[r²SCAN-D4/SMD//B3LYP-D4 with 12 explicit outer waters] the aqueous equilibrium [TaO(OH)3(H2O)2] + C3H4O4 ⇌ [Ta(C3H2O4)(OH)3(H2O)] + 2 H2O, ligand, in any protonation state: malonate (remark: not checked against measurements, and ωB97M-V/SMD's mean absolute error on binding constants is 1.8 log units): log K value for the reaction at 25 °C = 4.9